DFT results

compound	system	method	smallest molybdenum–fluorine internuclear separation (central atom to ligand) [Å]	maximum centre-to-ligand Mo–F distance [Å]	r(Mo-N) [Å]	smallest F–Mo–F bond angle [degrees]	largest angle subtended at Mo by two F atoms [degrees]	narrowest F–Mo–N angle [degrees]
gaseous MoF5(NiPr2)	name: (diisopropylamido)pentafluoromolybdenum	ωB97X-D3(BJ)	1.842	1.868	1.890	86	176	88